Simulation summary

When a vacancy–As defect pair (v<sub>Si</sub>–As<sub>Si</sub>) in 4H-SiC (4H polytype, charge -1, spin 1, on the quasi-cubic site of Si and the quasi-cubic site of Si, about C1 symmetry, nucleus: C with 3 Si at 1.83 to 1.85 Å, 3.4 Å from the atom with the most spin) is calculated with DD-PBE0 on HSE06 geometries, the isotropic ¹³C hyperfine coupling constant is 56.9 MHz, the dipolar ¹³C hyperfine coupling constant T (A∥ = a<sub>iso</sub> + 2T) is 27.2 MHz and the Voronoi atomic spin population ρ is 0.625 electrons.